First-principles data

At the ωB97M-V//ωB97X-D3(BJ) level, gaseous ZnHF (name: fluorohydridozinc) (remark: not checked against measurements) shows a vertical ionization energy of 12.76 eV, an ionization energy (adiabatic) of 12.26 eV, an AEA of 0.04 eV and a vertical detachment energy of the anion of 1.01 eV.